compound	case	theory	remark	net Ru growth per cycle at 100 °C [atoms/nm²]
Ru-on-Ru(0001) thermal ALD with (η⁴-TMM)Ru(CO)3 dosed first, CH3CH2I second and H2 third	doses: 10 Pa for 2 s then 100 Pa for 10 s then 100 Pa for 10 s, with 5 s purges, tmm: trimethylenemethane	a mean-field microkinetic model on rev-vdW-DF2 (worse than guessing on published processes)	this model missed its lab check; the model has no sink for the precursor's carbon, so any that stays limits growth; no growth of Ru, with solid C favoured; that may be false, as this functional puts deposition too far uphill; not yet steady	0.044